formula  symmetry  system  method  remark  energy of formation [eV]
cubic Li<sub>3</sub>Nb<sub>4</sub>O<sub>12</sub>Sr  #204  point defect V<sub>Li</sub><sup>0</sup>, 40-site supercell, all Δμ = 0 relative to the elemental phases  hybrid DFT (HSE06)  doubtful: it includes the strain energy of another functional's geometry  1.87
orthorhombic Al<sub>4</sub>AsNP<sub>2</sub>  #25  point defect V<sub>P</sub><sup>0</sup> (site 1 of 2), 32-site supercell, all Δμ = 0 relative to the elemental phases  DFT (r2SCAN)  -  4.06
CaYPd4Ga2  P-6m2  neutral Y-on-Ga antisite, 32-atom cell, from the pure elements  SevenNet-l3i5 (machine-learned potential)  -  0.48
tetragonal HfNi<sub>9</sub>Si<sub>2</sub>  #123  point defect V<sub>Si</sub><sup>0</sup>, 48-site supercell, all Δμ = 0 relative to the elemental phases  DFT (r2SCAN)  -  3.46
cubic BMg<sub>2</sub>Pt<sub>6</sub>  #225  point defect V<sub>Mg</sub><sup>0</sup>, 36-site supercell, all Δμ = 0 relative to the elemental phases  rev-vdW-DF2  doubtful: it includes the strain energy of another functional's geometry  3.60
cubic Hf<sub>6</sub>N<sub>8</sub>Sc  #225  point defect O<sub>i</sub><sup>0</sup>, 30-site supercell, all Δμ = 0 relative to the elemental phases  LAK  doubtful: it includes the strain energy of another functional's geometry  1.01
CsCl-type InY  -  point defect Y<sub>In</sub><sup>0</sup>, supercell size: 32 atoms, chemical potential limit: Y-rich  DFT (r2SCAN)  -  -0.01
hexagonal AlNNbTi  #187  point defect Nb<sub>Al</sub><sup>0</sup> (next to 6 Al and 6 Ti), 32-site supercell, all Δμ = 0 relative to the elemental phases  DFT (LDA)  doubtful: it includes the strain energy of another functional's geometry  1.07
cubic RhZn<sub>7</sub>  #225  point defect Rh<sub>Zn</sub><sup>0</sup> (next to 12 Zn), supercell size: 32 atoms, chemical potential limit: Rh-rich  hybrid DFT (HSE06)  doubtful: it includes the strain energy of another functional's geometry  -1.84
orthorhombic N<sub>8</sub>Nb<sub>3</sub>TaZr<sub>4</sub>  #38  point defect V<sub>Nb</sub><sup>0</sup> (site 1 of 3), 32-site supercell, all Δμ = 0 relative to the elemental phases  hybrid DFT (HSE06)  doubtful: it includes the strain energy of another functional's geometry  2.20
Nb2FeB2  P4/mbm  neutral B vacancy, 30-atom cell, from the pure elements  SCAN+rVV10  doubtful: it includes the strain energy of another functional's geometry  2.94
Y6In2CO  Fm-3m  neutral In interstitial, 30-atom cell, from the pure elements  AM05  doubtful: it includes the strain energy of another functional's geometry  3.21
tetragonal InSr<sub>2</sub>Zn<sub>7</sub>  #115  point defect V<sub>Zn</sub><sup>0</sup> (site 1 of 5), 30-site supercell, all Δμ = 0 relative to the elemental phases  BEEF-vdW  doubtful: it includes the strain energy of another functional's geometry  0.70
cubic C<sub>2</sub>Co<sub>6</sub>GaMg  #225  point defect V<sub>Ga</sub><sup>0</sup>, 40-site supercell, all Δμ = 0 relative to the elemental phases  DFT (r2SCAN)  -  2.86
orthorhombic BNbPt  #63  point defect V<sub>B</sub><sup>0</sup>, 30-site supercell, all Δμ = 0 relative to the elemental phases  r²SCAN+rVV10  doubtful: it includes the strain energy of another functional's geometry  2.52
tetragonal Bi<sub>5</sub>PtSr<sub>8</sub>  #82  point defect N<sub>i</sub><sup>0</sup>, 28-site supercell, all Δμ = 0 relative to the elemental phases  DFT-PBEsol  -  -0.15
orthorhombic GeRh<sub>5</sub>Sc<sub>6</sub>  #71  point defect Ge<sub>Rh</sub><sup>0</sup> (site 3 of 3), 24-site supercell, all Δμ = 0 relative to the elemental phases  r²SCAN-L  doubtful: it includes the strain energy of another functional's geometry  0.85
In5Al2As4Sb3  Cm  neutral As-on-Sb antisite (next to 4 In), 28-atom cell, from the pure elements  DFT-PBEsol  doubtful: it relaxed to a cell whose proportions differ from the given one's by over 8%  -0.33
tetragonal C<sub>5</sub>Hf<sub>4</sub>V  #139  point defect v<sub>V</sub><sup>0</sup>, 50-site supercell, all Δμ = 0 relative to the elemental phases  DFT-PBEsol  -  5.49
MnPd6Al  P4/mmm  neutral Mn-on-Pd antisite (next to 4 Mn and 8 Pd), 32-atom cell, from the pure elements  DFT-PBEsol  -  0.27
tetragonal Ni<sub>4</sub>Sb<sub>4</sub>Sr<sub>3</sub>  #121  point defect Ni<sub>Sb</sub><sup>0</sup>, 33-site supercell, all Δμ = 0 relative to the elemental phases  DFT-PBEsol  -  2.00
tetragonal ordered CdS<sub>0.5</sub>Se<sub>0.5</sub>  #141  point defect V<sub>Cd</sub><sup>0</sup>, 32-site supercell, all Δμ = 0 relative to the elemental phases  PET-OMAD-S (machine-learned potential)  -  2.12
TiTaMo2Co12  P-6m2  neutral Ti-on-Mo antisite, 48-atom cell, from the pure elements  DFT-PBEsol  -  -0.67
L13 CuPt<sub>3</sub>  -  point defect V<sub>Pt</sub><sup>0</sup> (next to 4 Cu and 8 Pt), supercell size: 32 atoms, chemical potential limit: Pt-rich  hybrid DFT (HSE06)  doubtful: it includes the strain energy of another functional's geometry  1.70